Calculated properties

| formula | case | theory | remark | QCC C_Q for In-115 [MHz] | ηQ |
|---|---|---|---|---|---|
| amorphous In-Ga mixed oxide with a molar In-to-Ga ratio of 2:1 | In atom (bonded to 6 O at 2.11 to 2.38 Å), melt-quench model no. 7, without defects | DFT (r2SCAN) | such values missed their lab check, which had only other elements; a learned potential made the glass | 276 | 0.20 |